First-principles data

HSE gives RaPbSn in No. 156 a calculated band gap of 0.1 eV.
r2SCAN+rVV10 gives NaLiSnSe₂ in No. 12 a quadrupole coupling size (Li) of 0.039 MHz, a highest NQR line (Li) of 0.020 MHz, a field gradient Vzz (Sn) of -14.7 ×10²¹ V/m² and a field gradient's asymmetry (Sn) of 0.16.
r²SCAN gives LaY₂Al in No. 38 a formation energy of -0.2 eV/atom.
r²SCAN predicts that Y₂Pd₆Sn in No. 164 has a colour CIELAB (L*) of 80, a colour CIELAB (a*) of -2, a colour CIELAB (b*) of 4 and a colour CIELAB (C*) of 5.
r²SCAN predicts that TiMnRuGe in I-4m2 has a nearest neighbours (Mn–Ge) of 2.65 Å, a nearest neighbours (Ti–Mn) of 2.65 Å and a nearest neighbours (Ti–Ru) of 2.65 Å.
r²SCAN predicts that SrIrIn₄ in No. 51 has a formation energy of -0.5 eV/atom.
r2SCAN+U+rVV10 shifted to the HSE06 gap gives Na₂LiCrBr₆ in No. 146 a refractive index at long wavelengths of 1.85, an electronic permittivity of 3.43, a refractive index at 589 nm of 1.92, a birefringence at long wavelengths of 0.017, a birefringence at 589 nm of 0.023 and a Abbe number of 14.
r2SCAN+rVV10 shifted to the HSE06 gap predicts that Rb₂CdI₂Cl₂ in No. 40 has a refractive index at 589 nm (along a) of 1.85, a refractive index at 589 nm (along b) of 1.77 and a refractive index at 589 nm (along c) of 1.82.